Task: estimate the LDA result for Sn3Zr3N8 (Imm2, no. 44) (remark: doubtful: it includes the strain energy of another functional's geometry).
Answer: formation energy from the elements -0.9 eV/atom

Q: What does PBE give for Y2TlP3 (P-6m2) (remark: doubtful: it includes the strain energy of another functional's geometry)?
A: The formation energy from the elements is -0.8 eV/atom.

Task: estimate the MACE-MPA-0 (machine-learned potential) result for Pt5CoFe6 (P4/mmm, no. 123).
Answer: formation energy from the elements -0.2 eV/atom

Q: What does TPSS give for NbRuSr2O6 (I4/m, no. 87) (remark: doubtful: it includes the strain energy of another functional's geometry)?
A: The formation energy from the elements is -2.5 eV/atom.

Task: estimate the SevenNet-0 (machine-learned potential) result for V3Bi3N8 (Pm, no. 6) (remark: doubtful: it relaxed to a cell whose proportions differ from the given one's by over 8%).
Answer: formation energy from the elements -0.1 eV/atom

Task: estimate the rev-vdW-DF2 result for CaPb2I6 (P3m1, no. 156).
Answer: formation energy from the elements -1.3 eV/atom

Q: What does PBE give for ZrSiC2 (Cm, no. 8)?
A: The formation energy from the elements is -0.2 eV/atom.

Task: estimate the PBE result for Hf3ZrCN3 (I4mm).
Answer: formation energy from the elements -1.6 eV/atom

Task: estimate the PBEsol result for WHfO5 (Pm, no. 6) (remark: doubtful: it includes the strain energy of another functional's geometry).
Answer: formation energy from the elements -2.7 eV/atom

Q: What does PBEsol give for Pb3Ge5 (P3m1, no. 156)?
A: The formation energy from the elements is 0.2 eV/atom.

Task: estimate the MACE-MPA-0 (machine-learned potential) result for InScGa2N4 (P2/m, no. 10).
Answer: formation energy from the elements -0.4 eV/atom

Task: estimate the PBE result for MoTiZrSi6 (P2, no. 3).
Answer: formation energy from the elements -0.5 eV/atom